Calculated properties

| Crystal | Space group | System | Functional | Remark | ⁴³Ca Fermi contact coupling [MHz] | Anisotropic ⁴³Ca hyperfine constant b (A∥ = a + 2b) [MHz] |
|---|---|---|---|---|---|---|
| monoclinic ZrO2 | P21/c | Ca on Zr's site next to a vacancy of O, charge -1, spin 1/2, on the O site with 3 Zr at a mean 2.09 Å, about C1 symmetry, nucleus: Ca with 6 O at 2.19 to 2.36 Å, part of the defect, 4.06 Å from the atom with the most spin | HSE06 | the isotropic part lacks core polarization | -15.7 | -1.84 |
| cubic Y2O3 | Ia-3 | Ca on Y's site next to Zr on Y's site, charge +1, spin 1/2, on the Y site with 6 O at a mean 2.28 Å and the Y site with 6 O at a mean 2.28 Å, about C1 symmetry, nucleus: Ca with 6 O at 2.34 to 2.50 Å, part of the defect, 2.5 Å from the atom with the most spin | r2SCAN on HSE06 geometries | the isotropic part lacks core polarization | 1.10 | -0.39 |
| GaN | - | substitutional Ca on the Ga site neighboring substitutional Al on the Ga site (Ca(Ga)–Al(Ga)), charge +1, spin 1, about C1 symmetry, nucleus: Ca with 4 N at 2.19 to 2.27 Å, part of the defect, 2.27 Å from the atom with the most spin | r2SCAN on HSE06 geometries | the isotropic part lacks core polarization | -2.68 | 2.52 |